First-principles data

## TiFe₂Co₂Au in #44, (001) plane strained biaxially by +1%
EAM (force field) results
strain energy per atom: 2.011 meV atom⁻¹
⟨σ∥⟩ (tension positive): 2.345 GPa

## SnHfSiGeO₇ in #1, -2.4% uniaxial deformation along [001]
PET-OMAD-S (machine-learned potential) results
strain energy per atom: 2.158 meV atom⁻¹
uniaxial stress (+ tensile, − compressive): -2.180 GPa

## ordered SnS₀.₂₅Se₀.₇₅ in #166, uniaxial ε_[11̄00] = -3.6%, ε⊥ = 0
DFT (PBEsol) results
strain energy per atom: 10.63 meV atom⁻¹
uniaxial stress (+ tensile, − compressive): -3.841 GPa

## wurtzite ZnTe, (0001) plane strained biaxially by +1.2%
DFT-LDA results
strain energy per atom: 2.740 meV atom⁻¹
⟨σ∥⟩ (tension positive): 1.368 GPa

## BeCu₂SnTe₄ in #82, -2.4% uniaxial deformation along [100]
SCAN+rVV10 results
strain energy per atom: 2.207 meV atom⁻¹
uniaxial stress (+ tensile, − compressive): -0.993 GPa

## Mo, -0.5% uniaxial deformation along [110]
PET-OMat-S (machine-learned potential) results
strain energy per atom: 0.345 meV atom⁻¹
uniaxial stress (+ tensile, − compressive): -1.382 GPa

## alpha-quartz GeO₂ in #152, under +6.75% shear between [11̄00] and [112̄0]
DFT (r2SCAN) results
strain energy per atom: 3.791 meV atom⁻¹
shear stress τ: 1.342 GPa

## hexagonal La2O3 in P-3m1, -3% uniaxial strain along [11-20]
PET-OMAD-S (machine-learned potential) results
remark: doubtful: it relaxed to a cell whose proportions differ from the given one's by over 8%
strain energy per atom: 7.687 meV atom⁻¹
uniaxial stress (+ tensile, − compressive): -4.085 GPa

## CdZn₂STe₂ in #119, -1.5% uniaxial deformation along [001]
vdW-DF-C09 results
strain energy per atom: 0.534 meV atom⁻¹
uniaxial stress (+ tensile, − compressive): -0.405 GPa

## Ge5SiN8 in F-43m, +1.5% biaxial strain in the (111) plane
DFT (PBEsol) results
strain energy per atom: 8.138 meV atom⁻¹
⟨σ∥⟩ (tension positive): 8.721 GPa

## NaTaOCl4 in C2, -2.4% biaxial strain in the (100) plane, other dimensions held
DFT-LDA results
strain energy per atom: 16.05 meV atom⁻¹
⟨σ∥⟩ (tension positive): -5.260 GPa

## wurtzite InP in #186, (101̄0) biaxial strain, ε∥ = -4.5%, ε⊥ = 0
DFT (PBEsol) results
strain energy per atom: 57.08 meV atom⁻¹
⟨σ∥⟩ (tension positive): -8.598 GPa